When B2 FeSi ([001] axis strained uniaxially by -0.5%) is calculated with PET-OMAD-S (machine-learned potential), the volume is 10.2 Å³/atom.

We ran DFT (r2SCAN) on trigonal Pd$_{2}$AsTe$_{3}$ (P$\bar{3}$m1) and found that its electronic density of states near the Fermi level (within about 0.4 eV) is 0.410 states/eV per atom.

When LiMgCu12Al2 (Imm2) is calculated with DFT (r2SCAN), the volume is 12.2 Å³/atom.

We ran LC-ωPBE on monoclinic Ba$_{2}$GeSe$_{4}$ (P2$_{1}$/m) and found that its calculated band-gap energy is 7.23 eV.

When orthorhombic Sr$_{4}$Ag$_{3}$Sn (Pmm2) ((001)-plane biaxial strain: +3%) is calculated with DFT (r2SCAN), the electronic density of states near the Fermi level (within about 0.2 eV) is 0.709 states/eV per atom and the mean in-plane normal stress in the tension-positive convention is 1.368 GPa.

We ran r2SCAN+rVV10 on tetragonal Ni$_{5}$CdP (P4/mmm) and found that its electronic density of states near the Fermi level (within about 0.2 eV) is 0.840 states/eV per atom.

When trigonal Ba$_{3}$FeSb$_{2}$O$_{6}$ (P$\bar{3}$m1) is calculated with DFT (r2SCAN), the formation energy from the elements is -2.08 eV/atom.

When triclinic C$_{10}$H$_{14}$O$_{4}$Ni (P$\bar{1}$) is calculated with hybrid DFT (HSE06) (remark: doubtful), the hole eff. mass (directional harmonic avg.) is 2.618 m0.

We ran r2SCAN+rVV10 on orthorhombic MnAl$_{6}$ ([001] axis strained uniaxially by -2.25%) and found that its electronic density of states near the Fermi level (within about 0.4 eV) is 0.317 states/eV per atom, its ΔE vs. the undeformed cell is 3.523 meV atom⁻¹ and its σ (uniaxial, tension positive) is -3.526 GPa.

When trigonal CoMn (P3m1) ((10$\bar{1}$0)-plane biaxial strain: +2.4%) is calculated with r2SCAN-L, the net spin moment is 0.85 μB per atom.

When tetragonal Sr$_{3}$Ga (P4/mmm) is calculated with TM, the calculated band-gap energy is 0.00 eV.

When hexagonal Al$_{4}$InGaN$_{2}$ (P$\bar{6}$m2) is calculated with DFT-LDA, the electronic density of states near the Fermi level (within about 0.2 eV) is 0.190 states/eV per atom.